La3AgSnS7 (P63): calculated and measured properties

### Lattice constant c
| source | value | notes |
|---|---|---|
| HSE06 | 6.036 Å | calculated |
| r²SCAN | 6.046 Å | calculated |
| expt. | 5.99 Å | hexagonal |

### Lattice constant a
| source | value | notes |
|---|---|---|
| r²SCAN | 10.48 Å | calculated |
| HSE06 | 10.46 Å | calculated |
| expt. | 10.378 Å | hexagonal |

### Density
| source | value | notes |
|---|---|---|
| r²SCAN | 5 g/cm³ | calculated |
| HSE06 | 5.04 g/cm³ | calculated |
| r2SCANh | 5.02 g/cm³ | calculated |
| HSE06+D3 | 5.33 g/cm³ | calculated |
| r2SCAN+rVV10 | 5.09 g/cm³ | calculated |
| expt. | 5.158 g/cm³ | hexagonal, X-ray density |